Simulation summary

Crystal & Space group & Functional & Remark & Mixing enthalpy with respect to Pm Hf3TaS2Te5Se and Pm Ti3TaS2Te5Se [meV atom⁻¹] \\
\hline
Hf2TiTaS2Te5Se & Pm & HSE12s & doubtful: it includes the strain energy of another functional's geometry & -2.312 \\